r2SCAN+U run on Magnéli phase tetravanadium heptoxide finished: gravimetric capacity when filled with Li = 42 mAh/g
r²SCAN run on KCrUO6(NO3) (No. 14) finished: gravimetric capacity when filled with Li = 54 mAh/g
r²SCAN run on K2U7O22 (No. 55) finished: gravimetric capacity when filled with Li = 13 mAh/g
derived from the filling of voids (a learned potential's choice of filling) run on murdochite-type Ni6MnO8 finished: gravimetric capacity when filled with Li = 49 mAh/g
derived from the filling of voids (a learned potential's choice of filling) run on SrBiVO5 (No. 61), element: Li finished: gravimetric capacity when filled with Li = 8 mAh/g
derived from the filling of voids (a learned potential's choice of filling) run on Ba3FeSbO7 (I4mm) finished: gravimetric capacity when filled with Li = 38 mAh/g